{"formula": "CsCdN3O6", "sg": "R3", "xc": "r2SCAN meta-GGA", "ΔEf [eV atom⁻¹]": -0.73}
{"formula": "orthorhombic Mg2AgAuSe4", "sg": "No. 65", "xc": "DFT (PBEsol)", "ΔEf [eV atom⁻¹]": -0.54}